DFT results

Compound  Space group  Method  Remark  BiSCl–BiSeCl mixing energy (Pnma endmembers as reference) [meV per atom]
Bi4Se3SCl4  Pm, no. 6  PBE+D3(BJ)  doubtful: the cell and its end members may not have kept one structure  3.694